Simulation summary

thermal atomic layer deposition of molybdenum on Mo(110) from sequential pulses of bis(toluene)molybdenum and O2, doses: 10 Pa for 2 s then 100 Pa for 10 s, with 5 s purges by a mean-field microkinetic model on RPBE//rev-vdW-DF2 (worse than guessing on published processes) (remark: this model missed its lab check; depends on steps whose barriers are unknown; the model has no sink for the precursor's carbon, so any that stays limits growth; saturation is unsure, as dense layers rebuild the surface; no growth of Mo, with solid Mo4O11 favoured; that may be false, as this functional puts deposition too far uphill) => net Mo growth per cycle (100 °C) 0.00 atoms/nm², net Mo growth per cycle (200 °C) 0.00 atoms/nm², net Mo growth per cycle (300 °C) 0.00 atoms/nm²
F-terminated Si(100)-(2×1), one F per dimer atom, etch step (*Si)SiF3 + F(g) → *Si• + SiF4(g) (F• breaking the last Si-Si back bond; once the site has reacted with 2 F2), 1.18 nm² surface cell by r2SCAN+rVV10 (remark: not checked against measurements; its electronic state is in doubt) => reaction energy (from the separated reactants to the adsorbed products, before desorption) -4.80 eV, desorption energy of the gaseous product 0.48 eV
reaction of AlBr* with H* forming Al* and HBr* on Al/Sc-terminated Al3Sc(111) by r2SCAN+rVV10//rev-vdW-DF2 (remark: the same calculation in rev-vdW-DF2 missed its lab check; only an estimate, as no saddle converged; the top lies below the separated reactants or products) => activation barrier from the separately adsorbed reactants 1.84 eV
hydroxylated monoclinic ZrO2(-111) facet bearing 4.5 bridging OH groups per square nanometer, reaction O-H* + Ru(tmm)(CO)3 → O-Ru(CO)3(tmm·H)* (Ru(tmm)(CO)3 = tricarbonyl(trimethylenemethane)ruthenium) at a full inhibitor layer of acetylacetone (enol) (bound by Hacac + OH* → C5H7O2* + H2O; 3.0 per nm²), cell footprint 1.33 nm², gas pressure set to 10 Pa by transition-state theory on HSE06-D3(BJ)//r2SCAN+rVV10 (remark: not checked against measurements; from a constrained structure, not a true saddle; with estimated vibrations) => Arrhenius activation energy of the reaction from the adsorbed state (250 °C) 3.61 eV, log10 of the rate constant of the reaction from the adsorbed state in s⁻¹ (250 °C) -21.6, log10 of the reaction probability per collision (250 °C) -35.4
hydrogenated amorphous silicon carbonitride (SiCN:H) with 39% H (modelled as Si36N22C28H54), reaction Si-N + H2S → Si-SH + H-N of one molecule with one Si-N bond, at one 1.81 Å bond picked as typical, with the attacked Si bonded to 1 H, 1 N and 2 C, and the leaving N to 3 Si at angles of 109° and 123° to the bond, at the transition state by r2SCAN+rVV10 (remark: the glass is a bond-switching model) => Bader charge of the attacked Si 2.73 e, Bader charge of the leaving N -2.12 e, Bader charge of the molecule's S -0.44 e, Bader charge of the transferred H 0.36 e
an isolated pair of neutral Mg and Mn atoms, lowest electronic state found, spin-unrestricted by scalar-relativistic r2SCAN => expectation value of S² (1.6 Å apart) 4.29, expectation value of S² (1.8 Å apart) 8.90, expectation value of S² (2 Å apart) 8.98, expectation value of S² (2.2 Å apart) 9.08, expectation value of S² (2.4 Å apart) 9.15, expectation value of S² (2.6 Å apart) 8.80
gas-phase reaction As(OMe)3 → AsH(OMe)2 + HCHO by CCSD(T)//PBE0-D3(BJ) (remark: not checked against measurements) => activation enthalpy at 298 K (one step) 226.3 kJ/mol
surface reaction cyclo[C(C(CH2)(CH3))CHCHC(CH2)CHCH](a) → cyclo[C(C(CH)(CH3))CHCHC(CH2)CHCH](a) + H(a) on the Ru(0001) facet by optB88-vdW//rev-vdW-DF2 (remark: not checked against measurements) => reaction energy (each species adsorbed separately) -0.17 eV